When CsScCdBr6 (P312, #149) is calculated with LDA, the elastic constant C33 is 16.83 GPa, the elastic constant C44 is 7.16 GPa, the Poisson's ratio (Hill average) is 0.365, the longitudinal speed of sound in a polycrystal is 2.495 km/s, the transverse speed of sound in a polycrystal is 1.151 km/s and the elastic Debye temperature is 116.9 K.

When TiMoS4 (R3m, #160) is calculated with GFN1-xTB (tight binding) (remark: doubtful: it relaxed to a cell whose proportions differ from the given one's by over 8%), the elastic constant C33 is 75.57 GPa, the elastic constant C44 is 5.20 GPa and the Poisson's ratio (Hill average) is 0.333.

When In2AlPSb2 (I-4m2) is calculated with PBEsol, the elastic constant C33 is 77.38 GPa, the elastic constant C44 is 33.71 GPa, the Poisson's ratio (Hill average) is 0.286, the Vickers hardness (empirical estimate) is 3.986 GPa, the longitudinal speed of sound in a polycrystal is 4.211 km/s and the transverse speed of sound in a polycrystal is 2.305 km/s.

We ran r²SCAN+D3(BJ) on MoTaS2Se2 (P-6m2, #187) and found that its elastic constant C33 is 54.61 GPa, its elastic constant C44 is 12.10 GPa and its Poisson's ratio (Hill average) is 0.247.

When Ga4BSb5 (R3m, #160) is calculated with PBEsol, the elastic constant C33 is 124.3 GPa, the elastic constant C44 is 31.16 GPa, the Poisson's ratio (Hill average) is 0.253, the Vickers hardness (empirical estimate) is 5.147 GPa, the longitudinal speed of sound in a polycrystal is 4.265 km/s and the transverse speed of sound in a polycrystal is 2.452 km/s.

When YSc2Au3 (P4/mmm, #123) is calculated with PBEsol, the elastic constant C33 is 162.0 GPa, the elastic constant C44 is 41.19 GPa, the Drude plasma energy (mean over directions) is 4.931 eV, the Drude plasma energy (in the basal plane) is 5.465 eV, the Drude plasma energy (along c) is 3.634 eV and the resistivity times mean free path, ρλ (mean over directions) is 10.97 10⁻¹⁶ Ω m².

We ran PBEsol on Mg3Sc2Ru (P4/mmm) and found that its elastic constant C33 is 57.64 GPa, its elastic constant C44 is 49.07 GPa, its Drude plasma energy (mean over directions) is 4.896 eV, its Drude plasma energy (in the basal plane) is 4.806 eV, its Drude plasma energy (along c) is 5.071 eV and its resistivity times mean free path, ρλ (mean over directions) is 14.08 10⁻¹⁶ Ω m².

When V3Te2 (I4/mmm) is calculated with r²SCAN+D3(BJ), the elastic constant C33 is 80.60 GPa, the elastic constant C44 is 14.16 GPa and the Poisson's ratio (Hill average) is 0.289.